We ran r²SCAN on an O atom (bonded to 2 In and 2 Zn; 3.58 Å from the defect) at interstitial H (charge +1; as a hydroxyl; nearest metals In at 2.5 Å, In at 2.7 Å, In at 2.7 Å, Zn at 2.7 Å and Ga at 2.7 Å) in a-InGaZnO₄ model prepared by cooling at 3 K/ps (remark: such values missed their lab check; a learned potential made the glass; the sign means little, as η is near 1) and found that its C_Q(¹⁷O) is 1.87 MHz and its asymmetry parameter of the nuclear quadrupole interaction is 0.97.